Calculated properties

## clean m-ZrO2(001), C atom (in C2H5S; bonded to 2 H, C and S) of reacted EtSH (split into C2H5S (on Zr) and H (on O)), adsorbed at an areal density of 0.93/nm²
r2SCAN ΔSCF on r2SCAN+rVV10 geometries results
remark: its lab check passed, but had no case like this; the surface is metastable, as it has a lower form; other products may be lower
C 1s core ionization energy (relative to the vacuum level of the surface with no adsorbate, calibrated using one experimental peak): 290.30 eV

## low-cristobalite SiO2(101) (single-silanol coverage: 4.9 nm⁻²), band of the umbrella of CH3 bonded to N (mixed with the antisymmetric deformation of CH3 bonded to N; 6 modes per cell) at the reacting site after the step Hf-O-H* + Hf(NMe2)4 → Hf-O-Hf(NMe2)3* + HNMe2 (earlier: HfCl4 binds at O-H and loses Cl as HCl, then H2O replaces the grafted group's Cl with OH, releasing HCl (three times)), lateral cell size 1.6 nm²
r2SCAN+rVV10 results
remark: not checked against measurements; the product may have lower forms
IIR per cell (E ⊥ surface): 10 km/mol

## breaking of the Ge-Si bond in a cluster model of SiGe, GeH(OH)2-SiH3, by HF with H3O⁺ participation in the aqueous phase, associative reaction path, 1 M etchant as a preformed complex, 3 added explicit waters
ωB97M-V/SMD//B3LYP-D4 results
remark: this method missed its lab check; ωB97M-V's barriers for Ge and SiGe are far above those from measured etch rates
gas-phase ΔEel part of the activation Gibbs energy at 25 °C: 258.1 kJ mol⁻¹
ΔΔG‡_solv (continuum model, 25 °C): -72.4 kJ mol⁻¹
ZPE correction to the activation free energy at 25 °C: -11.5 kJ mol⁻¹
thermal contribution to the activation enthalpy (excluding zero-point energy) at 25 °C: -4.6 kJ mol⁻¹
−TΔS‡ at 25 °C: 8.0 kJ mol⁻¹

## the reaction CHCC* → CCC* + H* on Al-terminated D023-ZrAl3(110)
r2SCAN+rVV10//rev-vdW-DF2 results
remark: the same calculation in rev-vdW-DF2 missed its lab check
activation energy (Ea) relative to the adsorbed reactant state: 1.13 eV

## bare θ-TaN(0001), ending in Ta, ordered monolayer of the phosphonic acid C4H11O3P (R-PO(OH)2 → RPO3H* + ½ H2, R = butyl), areal density 3.84 nm⁻², 2-molecule supercell
rev-vdW-DF2 results
remark: a head's P has sunk onto the metal, so it's no plain phosphonate; a proton has passed between the heads, so the equation gives their average form
tail gauche bond count: 0 per cell
average number of bonds formed with the substrate: 3 per molecule
average distance from the adsorbate's O to the surface Ta atoms it is bonded to: 2.12 Å

## amorphous indium-zinc oxide (2:1 In:Zn), O atom (bonded to 3 In; 2.91 Å from the defect) at an O vacancy with one H 4.4 Å away (charge -1; as H on metal; the missing O was bonded to 2 In and 2 Zn; the metals nearest to the vacant site are In at 1.8 Å, In at 2.0 Å, Zn at 2.2 Å, Zn at 3.2 Å and In at 3.5 Å)
DFT-r2SCAN results
remark: not checked against measurements; a learned potential made the glass; the structure isn't a minimum in HSE06; it may ionize in a larger cell; metals trap two of the electrons, and in HSE06 such forms are almost never as stable as charge +1; without the cell's charged background, about 0.2 eV higher per unit of positive charge; with the core hole its sign may differ
initial-state O 1s binding energy relative to the average for oxygen in the defect-free film: -0.25 eV
ΔEB(O 1s, initial state) with respect to the same site in the defect-free cell: -0.01 eV

## Al(CH3)3F* → Al(CH3)2F* + CH3* on Pt(111)
harmonic transition-state theory on r2SCAN+rVV10//rev-vdW-DF2 results
remark: the same calculation in rev-vdW-DF2 missed its lab check on barriers; a bond is so stretched that an adsorbate may be little more than its pieces
log10 of the forward rate constant in s⁻¹ at 200 °C: 11.0
log10 of the forward rate constant in s⁻¹ at 300 °C: 11.2
log10 of the forward rate constant in s⁻¹ at 400 °C: 11.4
log10 kb (s⁻¹ per site, unit coverages) at 300 °C: 4.9

## isolated Co adatom at the A step of stepped Au(111) (square microfacet)
transition-state theory on RPBE with r2SCAN+rVV10's prefactor results
remark: the same calculation in r2SCAN+rVV10 missed its lab check on barriers; the prefactor is assumed, and may be tenfold off; only a scale, as the barrier is under 3 kT
push-out rate per path for descending the step at 25 °C: 5.7e+11 s⁻¹
push-out rate per path for descending the step at 100 °C: 7.1e+11 s⁻¹
push-out rate per path for descending the step at 250 °C: 9.1e+11 s⁻¹
push-out rate per path for descending the step at 400 °C: 1e+12 s⁻¹

## beta-Ga2O3 [C2/m], interstitial H next to interstitial O, net spin 0 μB at charge +1 and 1 μB at charge 0
DFT-HSE06 results
remark: a lower electronic state was found; one charge is never the lowest (negative U); one vibration describes it poorly; the host also self-traps holes; from an extrapolated curve; such barriers missed their lab check, and real ones can be far lower
hole capture barrier from Marcus theory (initial charge state 0): 0.08 eV

## amorphous In-Ga-Zn-O (In:Ga:Zn = 5:1:3), O atom (of a hydroxyl; neighbours Zn at 2.04 Å (which has 4 O), Zn at 2.04 Å (4 O), In at 2.26 Å (6 O); H at 0.978 Å; 0.98 Å from the defect) at interstitial H (charge -1; as a hydroxyl; nearest metals Zn at 2.6 Å, In at 2.6 Å, Ga at 2.6 Å, Zn at 2.6 Å and Ga at 2.7 Å)
DFT-r2SCAN results
remark: such values missed their lab check; a learned potential made the glass; it may ionize in a larger cell; metals trap two of the electrons, and in HSE06 such forms are almost never as stable as charge +1; includes a lasting rearrangement of the glass
¹⁷O NMR quadrupolar coupling parameter C_Q: -5.56 MHz
asymmetry ηQ of the quadrupole coupling tensor: 0.50

## bixbyite diindium trioxide, substitutional Zn on the In site complexed with an In vacancy, In sites: CN = 6 to O, d_avg = 2.18 Å, and CN = 6 to O, d_avg = 2.19 Å, M = 4 μB (q = +2), 3 μB (q = +1)
DD-r2SCAN + one-dimensional multiphonon theory with HSE06 coupling results
remark: the same atoms are lower as another defect; the spin is unsure; from an extrapolated curve; other routes probably dominate; such values missed their lab check badly, and real capture can be far faster
direct NMP electron capture cross section, 300 K, charge state +2: 1.1e-18 cm²

## short-circuited SrRuO3/PbTiO3/SrRuO3 (001) capacitor with a tetragonal P4mm film and SrO-terminated electrodes, 17 cation planes thick, ending in TiO2, cubic perovskite SrRuO3 strained to fit the film, abrupt single-domain model, with Nb in place of all the outermost cations at its top interface, polarized away from the top interface, reached by spontaneous reversal from the opposite polarity, planes counted from the interface that the polarization points away from
r2SCAN+rVV10 results
remark: not checked against measurements
out-of-plane polar off-centering of cations relative to anions in cation plane 1: 0.15 Å
out-of-plane polar off-centering of cations relative to anions in cation plane 2: 0.44 Å
out-of-plane polar off-centering of cations relative to anions in cation plane 3: 0.30 Å
out-of-plane polar off-centering of cations relative to anions in cation plane 4: 0.41 Å
out-of-plane polar off-centering of cations relative to anions in cation plane 5: 0.30 Å
out-of-plane polar off-centering of cations relative to anions in cation plane 6: 0.41 Å

## Al(CH3)2 adsorbed on aluminum-terminated RuAl(100) with a precoverage of 3.1 cyclopentadienyl per nm², simulation cell of 1.61 nm² in the surface plane
optB88-vdW//rev-vdW-DF2 results
remark: the same calculation in rev-vdW-DF2 missed its lab check on clean surfaces; an adsorbed state may be short-lived
reaction energy of formation from solid aluminum, gaseous CH4 and gaseous H2: 0.79 eV

## single WS2 layer, etch step O3(g) → O (on 1 S) + O2 (near the surface, with no covalent bond to it) (O3 breaking its O-O bond), lateral cell area of 1.39 nm²
HSE06-D3(BJ)//r2SCAN+rVV10 results
remark: not checked against measurements; a spin crossing wasn't calculated; its electronic state is in doubt
intrinsic activation energy (relative to the adsorbed reactant): 0.97 eV
Ea,rev: 3.15 eV
effective barrier, defined as the largest rise from any state to a later state: 0.97 eV

## monoclinic hafnium(IV) oxide, substitutional C on the O site complexed with an interstitial Li atom, charge +1, on the O site with 4 Hf at 2.14 to 2.25 Å, atom: Li with 5 O at 1.86 to 2.40 Å, 1 C at 2.26 Å and 5 Hf at 2.59 to 2.81 Å, part of the defect
HSE06 ΔSCF on r2SCAN geometries results
remark: such values missed their lab check, which had only other elements
Li 1s XPS chemical shift vs. Li on the Hf site (q = -3): 0.99 eV

## HfB2 [P6/mmm], dissolved Mn, rich limits set by the pure elements or spontaneous vacancies, ignoring other compounds
DFT-r2SCAN results
remark: this method missed its lab check; may not be converged with the cell's size; this route is in doubt
activation energy for Hf-vacancy-mediated diffusion at equilibrium under Hf-rich conditions, referenced to the most stable site: 10.20 eV
activation energy for Hf-vacancy-mediated diffusion at equilibrium under B-rich conditions, referenced to the most stable site: 6.99 eV

## cubic La2O3 [Ia-3], Nb on La's site, on the 24d site with 6 O neighbours at a mean 2.45 Å
G0W0@r2SCAN + r2SCAN relaxation energies results
remark: less sure for a partly filled d or f shell; r2SCAN misplaces the host's 4f levels; the host's gap may be too narrow; a doubtful quasiparticle; not converged with the cell's size; not checked against measurements
(0/-) CTL above the VBM: 4.96 eV

## β-Si3N4(10-10) with 4.5 NH2 and 4.5 NH per nm², band of the free N-H stretch of hydrogen-bonded NH2 bonded to Hf and Si (one mode per cell) at the reacting site after the step N-H* + HfCl4 → N-HfCl3* + HCl, 1.3 nm² cell
DFT-PBEsol results
remark: such values missed their lab check in r2SCAN+rVV10; the product may have lower forms
harm. freq.: 3391 1/cm

## interstitially incorporated Mo in amorphous ZrO2, q = +1 e, Fermi level in mid-gap, arithmetic mean over the global-minimum sites of the cells
r2SCAN+rVV10 on r2SCAN geometries results
remark: not checked against measurements; a learned potential made the glass; charge or spin leaves the guest in some cells
formation energy in the Mo-rich limit (bulk Mo reference): 1.65 eV
solution energy with a gas-phase Mo atom as reference: -4.34 eV

## amorphous indium-gallium oxide (2:1 In:Ga), O atom (bonded to 3 In and 1 Ga; 2.55 Å from the defect) at an O vacancy holding one H (charge -1; as H on metal; the missing O was bonded to 2 In and 1 Ga; nearest metals Ga at 1.9 Å, In at 2.2 Å, In at 2.3 Å, In at 3.0 Å and In at 3.6 Å)
DFT-r2SCAN results
remark: not checked against measurements; a learned potential made the glass; it may ionize in a larger cell; metals trap two of the electrons, and in HSE06 such forms are almost never as stable as charge +1; includes a lasting rearrangement of the glass; without the cell's charged background, about 0.2 eV higher per unit of positive charge; with the core hole its sign may differ
initial-state O 1s binding energy relative to the average for oxygen in the defect-free film: 0.47 eV
ΔEB(O 1s, initial state) with respect to the same site in the defect-free cell: 0.47 eV

## atomic H on the (111) facet of NiSi terminated by both Ni and Si, precovered with 2.6 PF3 per square nanometre, simulation cell of 1.16 nm² in the surface plane
rev-vdW-DF2 results
net QTAIM charge on the adsorbate: -0.63 e
adsorption-induced work function change: -0.01 eV
upper end of the adsorbate's harmonic vibrational spectrum: 2031 1/cm

## 2H-molybdenum(IV) telluride, substitutional La on the Mo site
r2SCAN+rVV10 with HSE06 band edges results
remark: the carriers may be the host's own; this method missed its lab check on levels
zero-phonon line energy E_ZPL for capture of an electron by the defect with charge 0: 0.68 eV
relaxation energy for electron capture in charge state 0: 0.09 eV
avg. phonon energy (e⁻ capture at q = 0): 18 meV
Huang–Rhys factor S (lower bound, electron capture, q = 0): 4.8
configuration-coordinate crossing-point barrier for electron capture by the 0 charge state: 1.01 eV
FWHM at room temperature of the luminescence from electron capture by a centre of charge 0: 0.16 eV

## Ge–N bond cleavage in GeF3-NHGe(OH)3 (a cluster model of an oxidized germanium nitride surface) by HF in aqueous solution, extra explicit waters: 3, etchant: 1 M, mechanism: associative
ωB97M-V/SMD//B3LYP-D4 results
remark: this method missed its lab check
G_rel of the 4th intermediate (adduct, 25 °C, separated reactants as reference): -63.6 kJ mol⁻¹
free energy of TS5 (Ge-N bond breaking) at 25 °C with respect to the separated reactants: -21.1 kJ mol⁻¹
free energy of the product complex with respect to the isolated reactants at 25 °C: -65.8 kJ mol⁻¹

## reaction Ir(EtCp)(CO)2* → Ir(EtCp)(CO)* + CO* on Ir(111) precovered with 1.9 (EtCp) per nm², simulation cell of 1.61 nm² in the surface plane
optB88-vdW//rev-vdW-DF2 results
remark: the same calculation in rev-vdW-DF2 missed its lab check on clean surfaces' barriers; it binds differently on the clean surface
ΔETS relative to the clean surface (gas-phase reference for both): 0.76 eV